Simulation summary

| crystal | system | functional | remark | result |
|---|---|---|---|---|
| reaction Ru(C2H5)Cp(CO)2* → Ru(C2H5)(CO)2* + (Cp)* on Ru(0001) precovered with 5.0 O per nm² | slab cell with a surface area of 1.59 nm² | rev-vdW-DF2 | this method missed its lab check on clean surfaces' barriers; the barrier may be too high, as the path starts above the reactants' lowest state; DFT didn't follow the whole path | energy barrier for the surface reaction from the adsorbed initial state 1.06 eV; transition-state level on the energy profile, with the gas-phase reactant as zero -1.20 eV |
| surface reaction cyclo[C(CH)CHCHCHCH](ads) → cyclo[C(C)CHCHCHCH](ads) + H(ads) on Rh(100) | - | optB88-vdW//rev-vdW-DF2 | the same calculation in rev-vdW-DF2 missed its lab check | energy barrier for the surface reaction from the adsorbed initial state 0.64 eV |
| dissociation of adsorbed Cp into adsorbed cyclo[CCHCHCHCH] and an adsorbed H atom on Ir(100) | - | RPBE//rev-vdW-DF2 | - | energy barrier for the surface reaction from the adsorbed initial state 1.33 eV |
| NH3(a) → NH2(a) + H(a) on the Mo(321) surface with a preadsorbed iodine density of 6.3 atoms/nm² | slab cell with a surface area of 1.11 nm² | r2SCAN+rVV10//rev-vdW-DF2 | the same calculation in rev-vdW-DF2 missed its lab check on clean surfaces' barriers; the barrier may be too high, as the path starts above the reactants' lowest state; the layer rearranges into a higher form than its reference, and a lower one may exist | energy barrier for the surface reaction from the adsorbed initial state 1.11 eV; reverse activation energy relative to the separately adsorbed products 1.92 eV; TS energy shift, covered minus clean surface, gas-referenced 0.63 eV |